Calculated properties

We ran rVV10 on TaS2H [R3m] (remark: without LO-TO splitting) and found that its highest-frequency Γ mode without LO–TO splitting is 1398 cm^-1.

We ran r²SCAN on Ba₂IrCu [R3m] (+1.5% biaxial strain in the (0001) plane) and found that its N(E) within ~0.2 eV of EF is 0.479 states/eV per atom, its mean Fermi velocity ⟨vF⟩ is 2.666 10⁵ m/s, its E_strained − E_unstrained is 4.550 meV per atom and its ⟨σ∥⟩ (tension positive) is 1.337 GPa.

We ran PET-MAD-S 1.6 (machine-learned potential) on Ta₃Ti₅ [P4/mmm] and found that its mean atomic volume is 17.4 A^3/atom.

When NbGe₂ (niobium digermanide) [I4/mmm] is calculated with PET-OMAD-S (machine-learned potential), the mean atomic volume is 16.0 A^3/atom.

We ran GGA-PBEsol on Sr₄CuAu [P4/mmm] and found that its K0 is 24 GPa.

When SrAu₂AgAl₂ [P3̄m1] is calculated with GGA-PBEsol, the formation energy per atom is -0.54 eV atom⁻¹.

When YPd5Si [P4/mmm] is calculated with GGA-PBEsol, the N(E) within ~0.2 eV of EF is 0.145 states/eV per atom, the Voigt–Reuss–Hill shear modulus is 64.54 GPa, the modulus of elasticity (Hill average) is 171.0 GPa, the C11 is 232.9 GPa, the C12 is 150.0 GPa and the C13 is 110.7 GPa.

When SrCaAl₂Si₂O₈F₂ [C2] (-0.75% biaxial strain in the (010) plane) is calculated with r²SCAN, the unit-cell parameter a is 6.461 Å, the b lattice parameter is 8.629 Å, the c-axis length is 6.913 Å, the mass per unit volume is 3.824 g cm⁻³, the mean nearest-neighbor separation is 1.771 Å and the minimum first-shell distance around Sr is 2.386 Å.